Q: What does B3LYP give for Ti₂GeO₆ (P-31m)?
A: The average volume per atom is 10 Å^3/atom.